Computed values

formula  space group  theory  formation enthalpy [eV per atom]
AgGa3AsPSe2  P1  DFT (PBEsol)  -0.4